DFT results

Formula & Case & Method & Remark & log10 of the rate in s⁻¹ at which a free site reacts over the barrier with the gas at 1 Torr, 150 °C & log10 of the rate in s⁻¹ at which a free site reacts over the barrier with the gas at 1 Torr, 250 °C & log10 of the rate in s⁻¹ at which a free site reacts over the barrier with the gas at 1 Torr, 350 °C & log10 of the surface reaction rate constant in s⁻¹ at 150 °C, from the adsorbed state & log10 of the surface reaction rate constant in s⁻¹ at 250 °C, from the adsorbed state & log10 of the surface reaction rate constant in s⁻¹ at 350 °C, from the adsorbed state \\
\hline
amorphous SiO2 with 4.1×10¹⁴ F atoms/cm² & ligand transfer F* + Zn(CH3)2 → CH3* + ZnF(CH3), which hands CH3 to a top Si atom (originally bonded to 3 O and 1 F), in-plane supercell area: 1.45 nm2 & transition-state theory on r2SCAN+rVV10 & this method missed its lab check on barriers; one patch of a glass that a learned potential made; the surface is metastable, as it has a lower form & -12.4 & -9.8 & -8.0 & -6.1 & -2.7 & -0.4 \\